Calculated properties

| Compound | Space group | Functional | Shear modulus μ [GPa] | Tensile modulus [GPa] |
|---|---|---|---|---|
| delta-LiV2O5 | Cmcm | r2SCAN | 23 | 62 |